DFT results

Sc2In3AlN6 (space group Fmmm), +1.5% shear strain between [010] and [001] / PBE / E(ε) − E(0): 1.149 meV per atom / shear stress component: 2.074 GPa
BaCaTi2O6 (space group #123), ε_biax = -2.4% in the (110) plane / LDA / E(ε) − E(0): 18.27 meV per atom / mean in-plane normal stress in the tension-positive convention: -10.70 GPa
lead chloride, two-dimensional structure, uniaxially strained by +1% along a shortest lattice vector / PBEsol / E(ε) − E(0): 0.144 meV per atom / in-plane uniaxial stress (+ tensile, − compressive): 0.093 N/m
MgNiO2 (space group #166), ε_biax = -2.4% in the (0001) plane / rigid-ion Morse (force field) / E(ε) − E(0): 13.09 meV per atom / mean in-plane normal stress in the tension-positive convention: -9.716 GPa
V2W2CN3 (space group #25), ε_biax = +1% in the (001) plane / MACE-MPA-0 (machine-learned potential) / E(ε) − E(0): 3.864 meV per atom / mean in-plane normal stress in the tension-positive convention: 6.431 GPa
MoGeSi (space group #107), +3% (001) biaxial strain, out-of-plane dimension fixed / PBEsol / E(ε) − E(0): 35.15 meV per atom / mean in-plane normal stress in the tension-positive convention: 12.56 GPa
ordered PtGe0.5Si0.5 (space group #26), ε_biax = +2% in the (001) plane / MACE-MPA-0 (machine-learned potential) / E(ε) − E(0): 8.172 meV per atom / mean in-plane normal stress in the tension-positive convention: 3.993 GPa
antiperovskite Fe3NiN, under uniaxial strain of +1.5% in the [110] direction / BLYP (remark: doubtful: it includes the strain energy of another functional's geometry) / E(ε) − E(0): -4.103 meV per atom